DFT results

We ran r2SCAN meta-GGA on the H-vacancy pair (Hᵢ–V_{In}) in c-In₂O₃ (charge -2, on the In site with 6 O at 2.13 to 2.23 Å) (remark: such values missed their lab check, which had only other elements) and found that its initial-state ΔBE(In 3d) vs. defect-free crystal (single atom at r = 3.1 Å from defect center) is -0.59 eV, its initial-state EB(defective) − EB(pristine) for In 3d, averaged over 2 atoms 3.3 Å from the defect center is -0.37 eV, its initial-state ΔEB(In 3d), defective minus perfect crystal, for a single atom 3.5 Å from the defect centre (lower signed value of 2 site types there) is -0.87 eV, its initial-state In 3d core-level shift (CLS, binding-energy scale) from pristine bulk for one atom in the shell 3.5 Å from the defect center, higher in value of the shell's 2 site classes is -0.65 eV, its initial-state ΔBE(In 3d) vs. defect-free crystal (single atom at r = 3.6 Å from defect center) is -0.94 eV and its initial-state ΔEB(In 3d), defective minus perfect crystal, for a single atom 3.8 Å from the defect centre (lower signed value of 2 site types there) is -1.01 eV.